DFT results

Compound, Space group, Theory, D(E) averaged from about 0.4 eV below to about 0.4 eV above EF [states/eV per atom]
Al4NbTa, P2, DFT (PBE), 0.738